{"formula": "orthorhombic ZnTl2S2", "sg": "Ibam", "xc": "r2SCAN", "enthalpy of formation [eV/atom]": -0.58}
{"formula": "rhombohedral NpB2Si", "sg": "R-3m", "xc": "PBEsol", "enthalpy of formation [eV/atom]": 0.41}
{"formula": "hexagonal ZrN", "sg": "P-62m", "observed": "ZrN (Fm-3m): formation enthalpy = -87 kcal/mol (298 K)", "xc": "PBEsol", "enthalpy of formation [eV/atom]": -1.62}
{"formula": "Ca3La6BC2Ge3", "sg": "C2/m", "xc": "MACE-MPA-0 (machine-learned potential)", "enthalpy of formation [eV/atom]": -0.30}
{"formula": "orthorhombic AgInO", "sg": "Cmme", "xc": "PBEsol", "enthalpy of formation [eV/atom]": -0.32}
{"formula": "monoclinic Zn2Cd3MgS6", "sg": "Cm", "xc": "PBEsol", "enthalpy of formation [eV/atom]": -0.80}
{"formula": "Nb2TaW6", "sg": "C2/m", "xc": "MS2", "remark": "doubtful: it includes the strain energy of another functional's geometry", "enthalpy of formation [eV/atom]": -0.05}
{"formula": "tetragonal Al2CuCoRu2Ti2", "sg": "P-4m2", "xc": "r2SCAN", "enthalpy of formation [eV/atom]": -0.64}
{"formula": "Mg4Li3Ge", "sg": "R-3m", "xc": "r2SCAN", "enthalpy of formation [eV/atom]": -0.11}
{"formula": "rhombohedral IrKSe2", "sg": "R-3m", "xc": "MACE-MPA-0 (machine-learned potential)", "enthalpy of formation [eV/atom]": -0.63}
{"formula": "trigonal ordered HfSe1.75Te0.25", "sg": "P3m1", "xc": "LDA", "enthalpy of formation [eV/atom]": -1.26}
{"formula": "rhombohedral Ta2Sr3O8", "sg": "R-3m", "xc": "r2SCAN", "enthalpy of formation [eV/atom]": -3.24}
{"formula": "orthorhombic VWTa2S8", "sg": "Imm2", "xc": "TM", "remark": "doubtful: it includes the strain energy of another functional's geometry", "enthalpy of formation [eV/atom]": -1.03}
{"formula": "orthorhombic BiIn2Cu3", "sg": "Amm2", "xc": "PBEsol", "enthalpy of formation [eV/atom]": 0.15}
{"formula": "orthorhombic Zr3CdO", "sg": "Cmcm", "xc": "r²SCAN+rVV10", "enthalpy of formation [eV/atom]": -1.26}
{"formula": "orthorhombic Au2TlKI4", "sg": "I222", "xc": "PBEsol", "enthalpy of formation [eV/atom]": -0.66}
{"formula": "BaAgAsS4", "sg": "I-4", "xc": "WC", "remark": "doubtful: it includes the strain energy of another functional's geometry", "enthalpy of formation [eV/atom]": -0.62}
{"formula": "monoclinic YS2", "sg": "P2_1/c", "xc": "PBEsol", "enthalpy of formation [eV/atom]": -1.86}
{"formula": "tetragonal In4SrGe3", "sg": "P4/mmm", "xc": "PBEsol", "enthalpy of formation [eV/atom]": -0.12}
{"formula": "orthorhombic Al2NiIr2MnZr2", "sg": "Fmm2", "xc": "PBEsol", "enthalpy of formation [eV/atom]": -0.68}
{"formula": "MnRu3Ge4", "sg": "R3", "xc": "PBEsol", "enthalpy of formation [eV/atom]": -0.27}
{"formula": "triclinic Rb2Sb2OSe3", "sg": "P1", "xc": "PBEsol", "enthalpy of formation [eV/atom]": -0.86}
{"formula": "trigonal HgCd2MgS4", "sg": "P3m1", "xc": "LDA", "enthalpy of formation [eV/atom]": -0.79}
{"formula": "cubic CoRb3H6", "sg": "Fm-3m", "xc": "SevenNet-l3i5 (machine-learned potential)", "enthalpy of formation [eV/atom]": -0.14}
{"formula": "rhombohedral Zn2CdMgO4", "sg": "R3m", "xc": "PBEsol", "enthalpy of formation [eV/atom]": -1.64}
{"formula": "MnRh2TeO8", "sg": "P2/m", "xc": "OFR2", "remark": "doubtful: it includes the strain energy of another functional's geometry", "enthalpy of formation [eV/atom]": -1.16}
{"formula": "triclinic GaAlSSe2", "sg": "P1", "xc": "optB88-vdW", "remark": "doubtful: it includes the strain energy of another functional's geometry", "enthalpy of formation [eV/atom]": -0.79}
{"formula": "hexagonal Mn4SiC2As", "sg": "P-6m2", "xc": "LDA", "remark": "not the ground state; doubtful", "enthalpy of formation [eV/atom]": -0.14}
{"formula": "monoclinic PbNiAg2O4", "sg": "P2/m", "xc": "HSE06", "remark": "not the ground state", "enthalpy of formation [eV/atom]": -0.71}
{"formula": "tetragonal CuCsC2", "sg": "P4_2/mmc", "xc": "r²SCAN+D3(BJ)", "enthalpy of formation [eV/atom]": 0.23}
{"formula": "tetragonal Ga2MnNiZn4", "sg": "P4/mmm", "xc": "SevenNet-l3i5 (machine-learned potential)", "remark": "not the ground state", "enthalpy of formation [eV/atom]": -0.04}
{"formula": "Pt2NiPdO8", "sg": "P-1", "xc": "r2SCAN", "remark": "doubtful: it includes the strain energy of another functional's geometry", "enthalpy of formation [eV/atom]": -0.59}